With HSE06, we obtain for a Ge dangling bond back-bonded to three O atoms near the GeO2/Ge(110) interface (2.0 Å into the amorphous GeO2 from interface 2) (remark: one site in one model; this method missed its lab check) a Fermi contact coupling of 73Ge at the atom carrying the most spin, charge state 0 of -604.7 MHz. Calculations on V_Ge near the SiO2/Ge(001) interface (3.4 Å into the Ge from interface 1, at a site bonded to 4 Ge) with HSE06 (remark: one site in one model; this method missed its lab check) yield a Fermi contact coupling of 73Ge at the atom carrying the most spin, charge state -1 of -291.7 MHz.